Task: estimate the DFT-r2SCAN result for F_O in amorphous In-Ga-Zn-O (In:Ga:Zn = 3:1:1) (at an O site originally bonded to Zn at 2.00 Å, Zn at 2.06 Å, In at 2.12 Å, In at 2.21 Å, Fermi level at the conduction band minimum, against ½F2 and ½O2) (remark: a learned potential made the glass; not checked against measurements; one site in one model; in a larger cell the conduction band may take its electrons).
Answer: formation energy (charge -1) 0.61 eV

Q: What does RPBE//rev-vdW-DF2 give for CCC adsorbed on Al-terminated γ-TiAl(110) (remark: the same calculation in rev-vdW-DF2 missed its lab check)?
A: The formation energy (against CH4(g) and H2(g)) is 4.69 eV.

Task: estimate the DFT-HSE06 result for interstitial H atom in the vicinity of the a-Al₂O₃/a-InGaZn₄O₇ interface (4.4 Å into the amorphous InGaZn4O7 from interface 2, bonded to 1 O at charge +1, bonded to 1 In + 1 Zn at charge -1, Fermi level at the VBM of amorphous InGaZn4O7, against H2 molecules) (remark: one site in one model; not checked against measurements).
Answer: formation energy (charge +1) -2.82 eV

Q: What does RPBE//rev-vdW-DF2 give for Ru(acac) adsorbed on Ru/Si-terminated CsCl-type RuSi(110) (acac: acetylacetonate) (remark: the same calculation in rev-vdW-DF2 missed its lab check)?
A: The formation energy (against Ru(s), CH4(g), H2O(g) and H2(g)) is 6.97 eV.

Q: What does rev-vdW-DF2 give for RuO on O-precovered Ru(0001) (7.9 O/nm²) (1.02 nm² cell) (remark: this method missed its lab check on clean surfaces)?
A: The formation energy (against Ru(s), H2O(g) and H2(g)) is 2.53 eV and the change in adsorption energy from the clean surface (positive if weaker) is 1.31 eV.

Task: estimate the r²SCAN+rVV10//rev-vdW-DF2 result for CHNH₂* on the N-terminated ε-TaN(10-11) surface (remark: the same calculation in rev-vdW-DF2 missed its lab check).
Answer: formation energy (against CH4(g), NH3(g) and H2(g)) -0.15 eV

Q: What does r²SCAN+rVV10//rev-vdW-DF2 give for TaBr2 adsorbed on Al-terminated Al3Ta(110) (remark: the same calculation in rev-vdW-DF2 missed its lab check)?
A: The formation energy (against Ta(s), HBr(g) and H2(g)) is -2.50 eV.

Task: estimate the DD-PBE0 result for a-InGaZnO₄:O_i (at a site where it rests at charge 0 as a peroxide ion, with O bonded to Ga at 2.05 Å, and O bonded to In at 2.15 Å, In at 2.21 Å, In at 2.65 Å, Fermi level at the conduction band minimum, against ½O2) (remark: a learned potential made the glass; not checked against measurements, and a related check on crystals missed; a single hole may be bound too weakly; one site in one model).
Answer: formation energy (charge -1) 0.21 eV

Task: estimate the optB88-vdW//rev-vdW-DF2 result for CH2NC adsorbed on Rh(111) (remark: the same calculation in rev-vdW-DF2 missed its lab check).
Answer: formation energy (against CH4(g), NH3(g) and H2(g)) 2.79 eV

Q: What does rev-vdW-DF2 give for adsorbed BHOC(CF₃)(CHC(CF₃)(O)) on Cu(111) (remark: this method missed its lab check)?
A: The formation energy (against BH3(g), H2O(g), CH4(g), HF(g) and H2(g)) is 8.24 eV.

Task: estimate the HISS result for one absorbed water molecule (undissociated or split into a hydroxyl pair) in an amorphous oxide with cation ratio In:Ga:Zn = 1:3:6 (at a site beside a void where it rests at charge 0 as two hydroxyls, with O bonded to Zn at 1.95 Å, Zn at 1.99 Å, Ga at 2.29 Å, and O bonded to Zn at 1.95 Å, Zn at 2.02 Å, Fermi level at the conduction band minimum, against water vapour) (remark: a learned potential made the glass; not checked against measurements, and a related check on crystals missed; without dispersion; one site in one model).
Answer: formation energy (charge 0) -0.70 eV

Q: What does DFT-r2SCAN give for an O vacancy near the interface of amorphous Al2O3 on amorphous In3GaZn2O8 (0.6 Å into the amorphous In3GaZn2O8 from interface 2, at a site bonded to 1 Al + 1 Ga + 1 In, Fermi level at the VBM of amorphous In3GaZn2O8, against O2 molecules) (remark: one site in one model; not converged with the cell's size; a lower structure may be missing; not checked against measurements)?
A: The formation energy (charge +2) is 1.91 eV.

Q: What does DFT-HSE06 give for oxygen vacancy (V_O) close to the interface between amorphous SiO₂ and amorphous InGaZnO₄ (6.3 Å into the amorphous InGaZnO4 from interface 2, at a site bonded to 2 In + 2 Zn, Fermi level at the VBM of amorphous InGaZnO4, against O2 molecules) (remark: one site in one model; not converged with the cell's size; not checked against measurements)?
A: The formation energy (charge 0) is 3.73 eV.

Task: estimate the DFT-r2SCAN result for O interstitial in amorphous In-Ga-Zn-O (In:Ga:Zn = 2:1:3) (at a site where it rests at charge 0 as a peroxide ion, with O bonded to In at 2.09 Å, In at 2.19 Å, and O bonded to In at 2.20 Å, Zn at 2.24 Å, Fermi level at the conduction band minimum, against ½O2) (remark: a learned potential made the glass; not checked against measurements, and a related check on crystals missed; one site in one model).
Answer: formation energy (charge 0) 0.84 eV and formation energy (charge -2) -0.78 eV

Q: What does r²SCAN+rVV10//rev-vdW-DF2 give for Al(CH₃)₂ adsorbed on the Al/Ni termination of NiAl(110) (remark: the same calculation in rev-vdW-DF2 missed its lab check)?
A: The formation energy (against Al(s), CH4(g) and H2(g)) is 0.18 eV.

Task: estimate the rev-vdW-DF2 result for Ti(C₂H₅)(CH₃)Cl₂/Al₃Ti(110) (Al-terminated) (remark: this method missed its lab check).
Answer: formation energy (against Ti(s), CH4(g), HCl(g) and H2(g)) -2.45 eV

Task: estimate the DD-PBE0 result for N on O's site in amorphous In-Ga oxide (In:Ga = 1:2) (at an O site originally bonded to Ga at 1.87 Å, Ga at 1.88 Å, Ga at 2.04 Å, Fermi level at the conduction band minimum, against ½N2 and ½O2) (remark: a learned potential made the glass; not checked against measurements, and a related check on crystals missed; a single hole may be bound too weakly; one site in one model).
Answer: formation energy (charge 0) 4.37 eV

Q: What does DD-PBE0 give for F interstitial in amorphous In-Ga-Zn-O (In:Ga:Zn = 5:1:6) (at a site where it rests at charge -1 as a fluoride ion, with F bonded to Zn at 2.06 Å, Zn at 2.10 Å, Fermi level at the conduction band minimum, against ½F2) (remark: a learned potential made the glass; not checked against measurements; one site in one model)?
A: The formation energy (charge -1) is -3.14 eV.

Q: What does optB88-vdW//rev-vdW-DF2 give for WHCl4 adsorbed on W(110) (remark: the same calculation in rev-vdW-DF2 missed its lab check; some starts fell apart, so it may be short-lived)?
A: The formation energy (against W(s), HCl(g) and H2(g)) is -5.88 eV.

Task: estimate the optB88-vdW//rev-vdW-DF2 result for H* on Si-terminated CoSi₂(111) with CO* preadsorbed at a coverage of 3.6 nm⁻² (1.12 nm² cell) (remark: the same calculation in rev-vdW-DF2 missed its lab check on clean surfaces).
Answer: formation energy (against H2(g)) -0.19 eV and change in adsorption energy from the clean surface (positive if weaker) 0.12 eV

Q: What does DD-PBE0 give for N_O in amorphous In-Ga-Zn-O (In:Ga:Zn = 2:2:1) (at an O site originally bonded to Ga at 1.83 Å, Zn at 1.99 Å, In at 2.18 Å, Fermi level at the conduction band minimum, against ½N2 and ½O2) (remark: a learned potential made the glass; not checked against measurements, and a related check on crystals missed; one site in one model)?
A: The formation energy (charge +1) is 6.10 eV and the formation energy (charge -1) is 3.71 eV.

Q: What does RPBE give for the Al adatom on fcc Al(111) (ideal cut) (remark: not checked against measurements)?
A: The formation energy (against the bulk) is 0.82 eV.

Task: estimate the optB88-vdW//rev-vdW-DF2 result for cyclo[CCCHCHCHCH](ads) on TiSi(210) (Si-terminated, axis convention b < c < a) (remark: the same calculation in rev-vdW-DF2 missed its lab check).
Answer: formation energy (against CH4(g) and H2(g)) 6.65 eV

Q: What does rev-vdW-DF2 give for Si(CH₃)₂(N(C(CH₃)(NCH₃))(CH₃))/Ir(111) (remark: this method missed its lab check)?
A: The formation energy (against CH4(g), NH3(g), SiH4(g) and H2(g)) is 1.62 eV.

Task: estimate the RPBE//rev-vdW-DF2 result for PF₂ adsorbed on the Al/Co termination of CoAl(110) (remark: the same calculation in rev-vdW-DF2 missed its lab check).
Answer: formation energy (against HF(g), PH3(g) and H2(g)) -2.10 eV

Task: estimate the r²SCAN+rVV10//rev-vdW-DF2 result for adsorbed O atom on Si-terminated t-WSi₂(112) (remark: the same calculation in rev-vdW-DF2 missed its lab check; the surface itself rearranges).
Answer: formation energy (against H2O(g) and H2(g)) -1.07 eV

Q: What does optB88-vdW//rev-vdW-DF2 give for CH2CNCH2 adsorbed on Si-terminated IrSi(011) (axes b < a < c) (remark: the same calculation in rev-vdW-DF2 missed its lab check)?
A: The formation energy (against CH4(g), NH3(g) and H2(g)) is 3.66 eV.

Q: What does DFT-r2SCAN give for the N dopant at the O site of amorphous In-Ga-O with cation ratio In:Ga = 3:1 (at an O site originally bonded to In at 2.15 Å, In at 2.16 Å, In at 2.17 Å, In at 2.21 Å, Fermi level at the conduction band minimum, against ½N2 and ½O2) (remark: a learned potential made the glass; not checked against measurements, and a related check on crystals missed; one site in one model; includes a lasting rearrangement of the glass)?
A: The formation energy (charge +1) is 5.92 eV.

Q: What does HISS give for (N₂)_i in amorphous In–Ga–Zn–O (In:Ga:Zn = 1:2:1) (at a site beside a void where it rests at charge 0 as an N2 molecule, with N bonded to no metal, and N bonded to In at 2.50 Å, Fermi level at the conduction band minimum, against N2 gas) (remark: a learned potential made the glass; not checked against measurements; without dispersion; one site in one model)?
A: The formation energy (charge 0) is 0.60 eV.

Task: estimate the rev-vdW-DF2 result for SiHN(CH₃)₂ adsorbed on the Ni/Si termination of NiSi(111) (remark: this method missed its lab check).
Answer: formation energy (against CH4(g), NH3(g), SiH4(g) and H2(g)) 0.02 eV

Task: estimate the rev-vdW-DF2 result for Co(tmeda)Cl adsorbed on Co/Si-terminated CoSi(100) precovered with 15.4 Si per nm² (1.56 nm² cell, tmeda: tetramethylethylenediamine) (remark: this method missed its lab check on clean surfaces; the surface itself rearranges; an adsorbed state may be short-lived; the layer is metastable).
Answer: formation energy (against Co(s), CH4(g), NH3(g), HCl(g) and H2(g)) 3.15 eV

Task: estimate the RPBE//rev-vdW-DF2 result for Al(C2H5)2Cp adsorbed on Al/Ir-terminated IrAl(110) (remark: the same calculation in rev-vdW-DF2 missed its lab check).
Answer: formation energy (against Al(C2H5)2Cp(g)) -1.17 eV and formation energy (against Al(s), CH4(g) and H2(g)) 8.58 eV